Computed values

[rev-vdW-DF2] (CH3)3CNH2 adsorbed on Mo(110) precovered with 1.1 PhMe per nm², 1.75 nm² cell: shortest bond from adsorbate N to surface Mo = 2.33 Å, C-C bond length within the adsorbate = 1.53 Å, C-N bond length within the adsorbate = 1.51 Å
[RPBE on rescaled r²SCAN geometries] an extra H atom in amorphous Ru37Ta37N26, mean over cells, without zero-point energy (remark: not checked against measurements; a learned potential made the glass): solution energy at the most stable site (per atom, from H2 gas) = -0.14 eV
[rev-vdW-DF2] the reaction HCOOH* → COOH* + H* on Ir(111) precovered with 2.5 Me-amd per nm², 1.61 nm² cell, Me-amd: N,N'-dimethylacetamidinate (remark: this method missed its lab check on clean surfaces' barriers; it binds differently on the clean surface; the clean surface's cell may differ in width): energy of the transition state less that on the clean surface, both relative to the gas = -0.07 eV
[r²SCAN+rVV10] amorphous-phase GeS2, reaction Ge-S + NH3 → Ge-NH2 + H-S of one molecule with one Ge-S bond, at a typical Ge–S–Ge linkage of 109°, breaking bond 2.23 Å, target Ge bonded to 4 S, leaving S to 2 Ge (remark: a learned potential made the glass; other bonds change too): zero-point correction to the reaction energy (from the free gas and the empty glass) = 0.04 eV
[r²SCAN molecular dynamics] rearranged form of amorphous SiO2 with free OH, then modified (added HCl: 2.8 per nm²), recoil ejection of H2O from the surface, kick along the outward normal to the group H2O as a whole, which has no covalent bonds to the surface and whose O lies 0.83 Å below the highest atom, 1.45 nm² cell at 0 K, one trajectory after a recoil of 1.018 eV (remark: may be off, as the trajectory didn't conserve energy well; a learned potential made the glass): kinetic energy of the H2O along the normal (at 16.3 fs) = 0.88 eV, kinetic energy of the H2O along the normal (at 32.8 fs) = 0.84 eV, kinetic energy of the H2O along the normal (at 49.3 fs) = 0.75 eV, kinetic energy of the H2O along the normal (at 68.8 fs) = 0.65 eV, kinetic energy of the H2O along the normal (at 88.3 fs) = 0.56 eV, kinetic energy of the H2O along the normal (at 109.3 fs) = 0.46 eV
[LAK on r²SCAN geometries] amorphous multicomponent oxide with In, Ga and Zn cations in a mole ratio of 1:4:1, Ga atom (bonded to 5 O at 1.91 to 2.04 Å), melt-quench model no. 5, without defects (remark: such values missed their lab check; a learned potential made the glass): quadrupole coupling C_Q of ⁷¹Ga = -11.5 MHz
[harmonic transition-state theory on r²SCAN+rVV10//rev-vdW-DF2] reaction Ru(Me-amd)2(CO)2* → Ru(Me-amd)2(CO)* + CO* on Ru(0001) precovered with 10.1 H per nm², 1.59 nm² cell, Me-amd: N,N'-dimethylacetamidinate (remark: the same calculation in rev-vdW-DF2 missed its lab check on clean surfaces' barriers; the search may have missed a lower arrangement of the layer; may be too fast, as any rise to the separated fragments isn't counted): log10 of the forward rate constant in s⁻¹ (400 °C) = 10.0
[r²SCAN] cubic gold dialuminide (Fm-3m), tantalum-on-gold substitution (Ta_Au), Δμi ≤ 0 and vacancy E_f ≥ 0 as the only bounds on the rich limits, no limits from other compounds (remark: not checked against measurements): solution energy (Au-rich, Ta from bulk Ta) = 4.30 eV, solution energy (Al-rich, Ta from bulk Ta) = 2.84 eV
[r²SCAN molecular dynamics] bare a-Al2O3, one impact of a neutral 35 eV Ar atom, normal impact, in-plane distance from the aim point 0.79 Å for O (depth 0.6 Å) and 0.88 Å for Al (depth 1.2 Å), sample at 0 K, depths referenced to the topmost host atom, negative outward (remark: one trajectory, not a mean; a learned potential made the glass): gain in potential energy (at 1 fs) = -0.02 eV, gain in potential energy (at 6 fs) = 0.14 eV, gain in potential energy (at 11 fs) = 1.58 eV, gain in potential energy (at 16.1 fs) = 7.30 eV, gain in potential energy (at 23 fs) = 15.86 eV, gain in potential energy (at 24.3 fs) = 17.59 eV
[r²SCAN molecular dynamics] amorphous InGaZnO4 bearing OH, in a rearranged configuration, recoil ejection of Zn from the surface, Zn atom 1.66 Å below the topmost atom, with 4 Zn-O bonds to the surface, 14.99 eV recoil along the outward surface normal, 1.16 nm² cell, 0 K, single trajectory (remark: a learned potential made the glass): gain in potential energy (at 70.69 fs) = 8.06 eV, gain in potential energy (at 90.19 fs) = 9.31 eV, gain in potential energy (at 111.19 fs) = 9.25 eV, gain in potential energy (at 154.89 fs) = 8.59 eV
[r²SCAN+rVV10] Hf0.5Zr0.5O2 (polar orthorhombic, No. 29) doped with Y and V on 9.38% and 9.38% of the cation sites respectively, σ = 0, Hf13Zr13Y3V3O64 SQS (one configuration), homogeneous P reversal through Pbcm, O anions traversing the metal planes (remark: the polar phase is strongly distorted): volume per cation site (at the transition state) = 32.77 Å³, computed band gap (at the transition state) = 2.0 eV
[r²SCAN+rVV10] Ti(NMe2)4 adsorbed on chlorinated rutile TiO2(110), with 2.6 terminal Cl and 2.6 bridging Cl per nm², molecular adsorption, coverage 0.87 nm⁻² (remark: the gap nearly closes, so it's sensitive to the cell and method): deformation energy of the surface = 0.17 eV, deformation energy of the adsorbate = 0.10 eV, interaction energy of the deformed adsorbate and surface = -1.45 eV, nonlocal dispersion term of the adsorption energy = -0.72 eV
[HSE] N vacancy plus H close to the interface between Al2O3 and the (0001) face of Al0.25Ga0.75N, distance from interface 1 1.5 Å, within Al0.25Ga0.75N, (0001) Ga-face in contact with Al2O3 (remark: one site in one model; the passivant doesn't stay bonded at the defect; its depth differs with its charge): net spin moment (charge state +2) = 0.00 μB, length of the H atom's shortest bond, to O (charge state +2) = 1.006 Å, intrinsic atomic orbital (IAO) charge of the H atom (charge state +2) = 0.38 e
[DD-RSH-CAM] monoclinic ordered Sc0.125Al0.875N (Cm), rhenium-on-aluminum substitution (Re_Al), atomically ordered alloy, substitution at the 2a Wyckoff site, 4 neighbouring N atoms, average site–N distance 1.91 Å (remark: spin-orbit coupling matters here, and is left out; less sure for a partly filled d or f shell; a charge may not be stable): transition level above valence band (-2/-3) = 5.91 eV, transition level below conduction band (-2/-3) = 0.09 eV
[transition-state theory on r²SCAN+rVV10] Ge(111) terminated with one H per outermost Ge atom, etch step (*Ge)GeI3 → *GeI + GeI2(g) (GeI2 leaving; once the site has reacted with 2 HI), 1.25 nm^2 surface supercell (remark: this method missed its lab check on barriers; the products lie above the transition state; the saddle may be that of another motion): log10 of the rate constant of crossing the barrier in s⁻¹ (25 °C) = 2.1, log10 of the rate constant of crossing the barrier in s⁻¹ (250 °C) = 6.7, log10 of the rate constant of crossing the barrier in s⁻¹ (600 °C) = 9.2
[RPBE] H diffusion along the coincidence interface of Ir(111) with β-Si3N4(0001), matched at 25:3 surface cells, rotated by 30°, Si3N4 strained by 3.2% and 3.2% (remark: the same calculation in r2SCAN missed its lab check; an idealized interface; some host atoms leave their sites in the lowest form): migration barrier of the interstitial H (along [-101]) = 1.26 eV, migration barrier of the interstitial H (along [1-21]) = 1.26 eV
[r²SCAN-D4/SMD//B3LYP-D4 with no outer waters] aqueous conversion of [CeF4(OH)(H2O)2]⁻ (pentagonal bipyramidal, singlet) to [CeF4(OH)]⁻ (trigonal bipyramidal, singlet), balanced with H2O(l) (remark: not checked against measurements): standard Gibbs energy change at 25 °C = -2.3 kJ/mol
[r²SCAN molecular dynamics] tungsten(IV) sulfide, struck W lattice atom, 2H polytype, 6 S bonds, 150-atom cell, 0 K, lattice relaxed with r2SCAN+rVV10, recoil direction [-1 0.73 0.27 -0.02], 55° from a bond, straight path passing 0.8 Å from the W atom 3.1 Å ahead, single trajectory, initial kinetic energy 51.4 eV: potential energy over the perfect crystal's (at 1058.75 fs) = 23.68 eV, potential energy over the perfect crystal's (at 1586.44 fs) = 20.22 eV
[r²SCAN+rVV10] diamond(100)-(2×1), with one H on each dimer atom, after adsorbing 15.8 O per nm², 1.01 nm^2 surface supercell (remark: this method missed its lab check on level shifts): shift of the vacuum level from the unmodified surface (against the potential deep in the slab) = 2.17 eV
[r²SCAN+rVV10] metal–ferroelectric–metal stack (P4mm BaTiO3 (001) film, IrO2 (110) electrodes with O termination, short-circuited), 11 cation planes thick, ending in BaO, rutile IrO2 strained to fit the film, single domain, polarity named as it started, planes counted from the interface that the polarization points away from (remark: not checked against measurements; the film didn't stay uniform, so its phase and any polarization are only the starting ones; an interface reacted): mean cation Bader charge in cation plane 1 = 1.58 e, mean cation Bader charge in cation plane 2 = 2.23 e, mean cation Bader charge in cation plane 3 = 1.56 e, mean cation Bader charge in cation plane 4 = 2.29 e, mean cation Bader charge in cation plane 5 = 1.56 e, mean cation Bader charge in cation plane 6 = 2.29 e
[r²SCAN ΔSCF on HSE06 geometries] amorphous InGaZnO4 capped with amorphous SiO2 (model no. 2), Si atom (bonded to 3 O at 1.59 Å and 1 F at 1.64 Å; bonded to the added F; 1.7 Å into the amorphous SiO2 from the interface) at an O vacancy with added F (charge +1; 0.5 Å into the amorphous SiO2 from the interface) in a stack (remark: atoms' shifts narrowly missed their lab check; one small model of the interface; includes a wider rearrangement of the stack; the frozen core made Si's shifts 12% too large in test molecules): core-level Si 2p binding-energy shift (relative to the mean line inside the amorphous SiO2 without the defect) = 1.17 eV
[rev-vdW-DF2 on r²SCAN+rVV10 geometries] amorphous Zn2SiO4, reaction Si-O + CH3OH → Si-OCH3 + H-O of one molecule with one Si-O bond, at one 1.66 Å bond picked as typical, with the attacked Si bonded to 4 O, and the leaving O to 2 Si and 1 Zn at angles of 120° and 121° to the bond (remark: the same calculation in r2SCAN+rVV10 missed its lab check on reaction energies; a learned potential made the glass; other bonds change too; the search is unsure in glasses with a metal; includes a lasting rearrangement of the glass): reaction energy (from the free gas and the empty glass, negative if favourable) = 2.62 eV
[rev-vdW-DF2] a 2-atom Zn cluster on Si(100)-(2×1), with one H on each dimer atom, unreacted with the surface (remark: the same calculation in r2SCAN+rVV10 missed its lab check): energy of the heaped or upright form less the flat-lying form = 0.04 eV
[ωB97X-D3(BJ)] gas-phase oxygen atom transfer (OAT) reaction of RhCl(PF3)2 with N2O forming RhOCl(PF3)2 and N2: transition-state entropy at 298 K and 1 bar (relative to the separated reactants, triplet path) = -130.0 J/(mol K), zero-point contribution to the transition-state enthalpy (relative to the separated reactants, triplet path) = -6.0 kJ/mol